Calculated properties

Calculations on UNp3N4 (I4/mmm) with r²SCAN yield a DOS at EF with SOC of 0.98 per eV per atom. With HSE06, we obtain for RbAgPdCl6 (P312) a calculated direct gap Eg^dir of 1.79 eV and a calculated band gap with SOC of 1.68 eV. Calculations on WRu2Ir (Cmcm) with r²SCAN yield a wavelength at the reflectance minimum of 660 nm and a reflectance R(λ_dip) of 58 %. Calculations on CaMgAuGa (C2/m) with r²SCAN yield an imaginary dielectric function ε2 (interband only) at 3 eV of 10 and an imaginary dielectric function ε2 (interband only) at 5 eV of 4.1.